DFT results

Sr3MgIn in Cmcm, #63 / DFT (r2SCAN) / electron occupation of the 5s subshell per indium atom: 1.7 / barycentre of the filled part of the In 5s band referenced to the Fermi energy: -5.01 eV / electron occupation of the 5p subshell per indium atom: 3.6 / barycentre of the filled part of the In 5p band referenced to the Fermi energy: -0.97 eV
RaSr3F8 in Pm-3m, #221 / hybrid DFT (HSE06) / calculated electronic band gap: 8.09 eV
CaLa2TiO6 in R-3, #148 / r2SCAN + SOC / spin-orbit-induced spin splitting in the valence band: 0.00 meV / VB spin-splitting coefficient α: 0.00 eV Å / CB spin splitting: 0.00 meV / SOC-induced spin-splitting parameter α (conduction band): 0.00 eV Å
Ag14Sn2Se9 in P-1, #2 / DFT (r2SCAN) / heat of formation: -0.11 eV atom⁻¹